- Ti5Si3 (#193), O at a vacancy of Si near Si on Ti's site, substituting one 4d Ti atom: RPBE (remark: not checked against measurements; probably only metastable against splitting into two defects) formation energy relative to that of interstitial O next to a vacancy of Ti, vacancy on the 4d Ti site -0.23 eV